FeGaAl (space group I4mm), at 4 GPa by OFR2 => cell volume per atom 12.1 Å³ per atom